Computed values

According to GGA-PBE, the (110) surface of Pt (Fm-3m) (4.2 Å film) (remark: doubtful: it includes the strain energy of another functional's geometry) has a specific surface energy of 1.94 J/m^2. In the lab, Pt (Fm-3m) shows a mean surface energy of 2.28 J/m² (solid at melting point).
At the PET-MAD-S 1.6 (machine-learned potential) level, the (111) surface of β1-trinickel silicide (thickness t = 4.0 Å) shows a specific surface energy of 2.16 J/m^2.
At the GGA-PBE level, the (110) surface of zincblende aluminum arsenide (thickness t = 14.1 Å) (remark: doubtful: it includes the strain energy of another functional's geometry) shows a specific surface energy of 0.75 J/m^2.
According to MACE-MPA-0 (machine-learned potential), the (001) surface of stishovite (silica) (thickness t = 4.0 Å) has a specific surface energy of 2.74 J/m^2. In the lab, SiO2 (phase not stated) shows a mean surface energy of 0.287 J/m².
According to PET-MAD-S 1.6 (machine-learned potential), the (11-20) surface of ordered NaLiTe₀.₅Se₀.₅ (R3m) (thickness t = 7.1 Å) has a specific surface energy of 0.32 J/m^2.
According to SevenNet-0 (machine-learned potential), the (110) surface of GeNiPdSi (Pmm2) (thickness t = 4.6 Å) has a specific surface energy of 0.55 J/m^2.
According to GGA-PBEsol, the (10-10) surface of wurtzite indium phosphide (P6₃mc) (thickness t = 14.4 Å) has a specific surface energy of 0.59 J/m^2. Experimentally, InP (F-43m) has a surface energy of 0.86 J/m² ((110) face, fracture surface energy).
According to PET-MAD-S 1.6 (machine-learned potential), the (11-20) surface of CoO₂Pd delafossite (thickness t = 7.0 Å) has a specific surface energy of 1.95 J/m^2.
According to r²SCAN, the (100) surface of TiWO5 (Pmn21) (3.8 Å film) (remark: doubtful: it includes the strain energy of another functional's geometry) has a specific surface energy of 0.56 J/m^2.
According to GGA-PBE, the (111) surface of L12 Ni3Mn (Pm-3m) (8.1 Å film) (remark: doubtful: it includes the strain energy of another functional's geometry) has a specific surface energy of 2.05 J/m^2.
At the CHGNet 0.3.0 (machine-learned potential) level, the (10-10) surface of wurtzite HgTe (P63mc) (15.9 Å film) shows a specific surface energy of 0.01 J/m^2.
At the WC level, the (11-20) surface of CSi3 (R3m) (8.3 Å film) (remark: doubtful: it includes the strain energy of another functional's geometry) shows a specific surface energy of 1.08 J/m^2.
At the PET-MAD-S 1.6+D3(BJ) (machine-learned potential) level, the (11-20) surface of wurtzite mercury selenide (thickness t = 6.6 Å) shows a specific surface energy of 0.32 J/m^2.
At the GGA-PBEsol level, the (11-20) surface of TaNbCN (R3m) (4.7 Å film) shows a specific surface energy of 3.11 J/m^2.
According to PET-OMat-S (machine-learned potential), the (110) surface of RbKCl2 (P4/mmm) (19.7 Å film) has a specific surface energy of 0.10 J/m^2.
At the PET-OMat-S (machine-learned potential) level, the (100) surface of AgBiIn (Imm2) (thickness t = 8.0 Å) shows a specific surface energy of 0.30 J/m^2.
At the GGA-PBE level, the (110) surface of AuCuPtRu (Pmm2) (thickness t = 6.7 Å) shows a specific surface energy of 1.43 J/m^2.
At the MACE-MPA-0 (machine-learned potential) level, the (10-11) surface of MoNi₆Si₆ (P6/mmm) (thickness t = 7.4 Å) shows a specific surface energy of 1.81 J/m^2.
At the GGA-PBEsol level, the (11-20) surface of ordered Sn₀.₂₅Si₀.₇₅C (P3m1) (thickness t = 8.0 Å) shows a specific surface energy of 2.22 J/m^2.
According to PET-OMat-S (machine-learned potential), the (100) surface of Bi₃K₅Sr₂ (I4/mmm) (thickness t = 11.5 Å) has a specific surface energy of 0.27 J/m^2.
At the PET-OMat-S (machine-learned potential) level, the (110) surface of WAlAs (I4mm) (7.0 Å film) shows a specific surface energy of 1.53 J/m^2.
At the MACE-MPA-0 (machine-learned potential) level, the (001) surface of Al₂Ga (C2/c) (thickness t = 4.6 Å) shows a specific surface energy of 0.60 J/m^2.
According to GGA-PBE, the (11-20) surface of BiLi₂NbO₆ (R-3) (thickness t = 5.2 Å) (remark: doubtful: it includes the strain energy of another functional's geometry) has a specific surface energy of 0.77 J/m^2.
At the SevenNet-0 (machine-learned potential) level, the (11-20) surface of SnCSi (P3m1) (5.5 Å film) shows a specific surface energy of 0.81 J/m^2.